DFT (r2SCAN) run on ZnPd4Ca2Sb3 (space group P-4m2) finished: interband ε2 (0.5 eV) = 72, interband ε2 (0.75 eV) = 36, interband ε2 (1 eV) = 22, interband ε2 (1.25 eV) = 19, interband ε2 (1.5 eV) = 19, interband ε2 (2 eV) = 9.1
DFT (r2SCAN) run on Er(HSO4)3 (space group P21/c) finished: shear modulus = 23.0 GPa, Young's modulus = 54.2 GPa, Poisson ratio = 0.18, density = 3.49 g/cm³, hydrostatic bulk modulus = 25.7 GPa, universal anisotropy index = 1.1
DFT (r2SCAN) run on AgIrVO6 (space group P-31c), 193Ir Mössbauer spectrum finished: isomer shift against Ir metal (Ir) = 0.39 mm/s
DFT (r2SCAN) run on Zn2Pt4ZrMg (space group P4/mmm) finished: plasma frequency = 5.53 eV, rms Fermi velocity = 8.07 ×10⁵ m/s, resistivity times mean free path = 13.3 ×10⁻¹⁶ Ω m², lowest plasma frequency = 2.65 eV, highest plasma frequency = 6.51 eV, resistivity times mean free path along best axis = 9.87 ×10⁻¹⁶ Ω m²
DFT (r2SCAN) run on ScHf2Pd4Ge4 (space group Immm) finished: mean interband ε2 from 800 to 2500 nm = 23
DFT (r2SCAN) run on Gd3ScO6 (space group Cmc21) finished: energy of formation = -3.71 eV per atom
r2SCAN+U run on UGaNaCl6 (space group P-31c) finished: electron mass (in the ab plane) = 30 m_e, electron mass (along c) = 25 m_e
r2SCAN+rVV10 run on C8H4CaO4 (space group P21/c) finished: nearest neighbours (H–C) = 1.08 Å, nearest neighbours (C–O) = 1.26 Å, nearest neighbours (C–C) = 1.39 Å, nearest neighbours (Ca–O) = 2.32 Å
DFT (r2SCAN) run on CuPdCaSr (space group Amm2) finished: interband ε2 (0.5 eV) = 25, interband ε2 (0.75 eV) = 20, interband ε2 (1 eV) = 23, interband ε2 (1.25 eV) = 18, interband ε2 (1.5 eV) = 16, interband ε2 (2 eV) = 13
DFT (r2SCAN) run on GaPt4Sc2Si (space group Amm2) finished: states at the Fermi level per eV per atom of its element (Sc 3d) = 0.34, states at the Fermi level per eV per atom of its element (Pt 5d) = 0.13, states at the Fermi level per eV per atom of its element (Ga 4s) = 0.029, states at the Fermi level per eV per atom of its element (Ga 4p) = 0.27, states at the Fermi level per eV per atom of its element (Si 3p) = 0.23
DFT (r2SCAN) run on Hg2LiCs3F9 (space group P-3m1) finished: site moments (Hg) = 0.16 μB
hybrid DFT (HSE06) run on C11H7NO2 (space group P-1) finished: calculated band gap = 2.72 eV
r2SCAN+rVV10 run on C7H6AgN5 (space group P21/c) finished: field gradient Vzz (Ag) = -22.4 ×10²¹ V/m², field gradient's asymmetry (Ag) = 0.74
DFT (r2SCAN) run on BaAg2CrS4 (space group I222) finished: electrons per atom (filled shells, S 3p) = 4.9, band centre from the valence band top (filled shells, S 3p) = -3.55 eV
DFT (r2SCAN) run on ZrRh2Au (space group P4/mmm) finished: sizes of spin moments (with spin-orbit coupling, Rh) = 0.19 μB, net spin moment (with spin-orbit coupling) = 0.35 μB per formula unit
DFT (r2SCAN) run on Rh14CrMg (space group P4/mmm) finished: mean Bader charge (Mg) = 1.61 e, mean Bader charge (Cr) = 1.01 e, mean Bader charge (Rh) = -0.19 e
DFT (r2SCAN) run on SnPtPdY (space group F-43m) finished: unscreened plasma energy of free electrons = 5.15 eV, lowest plasmon = 13.35 eV, plasmonic quality −ε1/ε2 at 633 nm = 1.1, sunlight absorbed by an opaque piece = 39 %, daylight through a 10 nm film = 49 %, mean interband ε2 from 800 to 2500 nm = 32
DFT (r2SCAN) run on Cr2Tl2AsS6 (space group C2/m) finished: energy above hull = 22 meV/atom, cohesive energy = 3.55 eV/atom, density = 5.28 g/cm³, formation energy with spin-orbit coupling = -0.637 eV/atom
DFT (r2SCAN) run on Ca2GaGe3 (space group Cm) finished: interband ε2 (3 eV) = 18, interband ε2 (5 eV) = 6.1
r2SCAN+rVV10 run on BiSrNa (space group P-62m) finished: nearest neighbours (Na–Bi) = 3.18 Å, nearest neighbours (Sr–Bi) = 3.49 Å
DFT (r2SCAN) run on Rh2Ba5 (space group C2/c) finished: energy of formation = -0.18 eV per atom
DFT (r2SCAN) run on NbAgLi2S4 (space group Pmn21) finished: field gradient Vzz (Nb) = -0.62 ×10²¹ V/m², field gradient's asymmetry (Nb) = 0.47, quadrupole coupling size (Nb) = 4.77 MHz, highest NQR line (Nb) = 0.781 MHz
DFT (r2SCAN) run on Sc3O (space group P63/mcm) finished: shear modulus = 55.0 GPa, Young's modulus = 136 GPa, Poisson ratio = 0.24, density = 3.42 g/cm³, hydrostatic bulk modulus = 86.6 GPa, universal anisotropy index = 0.23
r2SCAN+U shifted to the HSE06 gap run on KCe2Cl6 (space group C2/c) finished: refractive index at long wavelengths = 1.94, electronic permittivity = 3.76, refractive index at 589 nm = 1.45, birefringence at long wavelengths = 0.674, birefringence at 589 nm = 0.712, onset of direct absorption at 1 per μm = 1.26 eV